Calculations on the gas-phase ion-pair formation e⁻ + Me2S → SMe⁻ + CH3⁺ + e⁻ (parent molecule: dimethyl sulfide) with ωB97M-V//ωB97X-D3(BJ) (remark: not checked against measurements) yield a thermodynamic threshold energy at 0 K of 11.05 eV.
With r2SCAN-D4//ωB97X-D3(BJ), we obtain for the gas-phase dissociative ionization e⁻ + InBr3(PMe3) → InBr2(PMe3) + Br⁺ + 2 e⁻ (remark: not checked against measurements) a thermodynamic threshold energy at 0 K of 15.28 eV.
Calculations on the gas-phase reaction e + CFClI → CFCl + I⁺ + 2e with CCSD(T)//ωB97X-D3(BJ) (remark: not checked against measurements) yield a thermodynamic threshold energy at 0 K of 11.40 eV.
Calculations on the gas-phase dissociative electron attachment e⁻ + GeCl4(PMe3) → GeCl3(PMe3)⁻ (as loosely held pieces) + Cl with PBE0-D3(BJ)//ωB97X-D3(BJ) (remark: not checked against measurements) yield a thermodynamic threshold energy at 0 K of 0.17 eV.
With r2SCAN-D4//ωB97X-D3(BJ), we obtain for the I⁻ + CCl<sub>2</sub>I⁺ ion-pair channel of gas-phase CCl<sub>2</sub>I<sub>2</sub> under electron impact (remark: not checked against measurements) a thermodynamic threshold energy at 0 K of 6.18 eV.
Calculations on dissociative electron attachment to gas-phase CaF<sub>2</sub> yielding CaF⁻ + F with B2GP-PLYP-D3(BJ)//ωB97X-D3(BJ) (remark: not checked against measurements) yield a thermodynamic threshold energy at 0 K of 4.98 eV.
With r2SCAN-D4//ωB97X-D3(BJ), we obtain for the gas-phase dissociative ionization e⁻ + SeOF2 → SeOF⁺ + F + 2 e⁻ (remark: not checked against measurements) a thermodynamic threshold energy at 0 K of 13.66 eV.
Calculations on the gas-phase dissociative electron attachment e⁻ + BeMe2 → BeMe⁻ + CH3 with ωB97M-V//ωB97X-D3(BJ) (remark: not checked against measurements) yield a thermodynamic threshold energy at 0 K of 3.49 eV.
Calculations on the gas-phase ion-pair formation e⁻ + AlCpMe2 → AlMe2⁺ + Cp⁻ + e⁻ with CCSD(T)//ωB97X-D3(BJ) (remark: not checked against measurements) yield a thermodynamic threshold energy at 0 K of 7.78 eV.
Calculations on the O⁻ + AsOF⁺ ion-pair channel of gas-phase AsO<sub>2</sub>F under electron impact with r2SCAN-D4//ωB97X-D3(BJ) (remark: not checked against measurements) yield a thermodynamic threshold energy at 0 K of 12.53 eV.
Calculations on the reaction P<sub>2</sub>H<sub>4</sub>(g) + e⁻ → PH<sub>2</sub>⁺(g) + PH<sub>2</sub>⁻(g) + e⁻ (parent molecule: diphosphane) with ωB97M-V//ωB97X-D3(BJ) (remark: not checked against measurements) yield a thermodynamic threshold energy at 0 K of 10.91 eV.
With r2SCAN-D4//ωB97X-D3(BJ), we obtain for the gas-phase dissociative ionization e⁻ + RuMeCl → RuMe + Cl⁺ + 2 e⁻ (remark: not checked against measurements; a ground state's spin is unsure) a thermodynamic threshold energy at 0 K of 16.85 eV.